First-principles data

Y2CuGa3 (Cm) by DFT-LDA (remark: doubtful: it includes the strain energy of another functional's geometry) => formation energy -0.7 eV atom⁻¹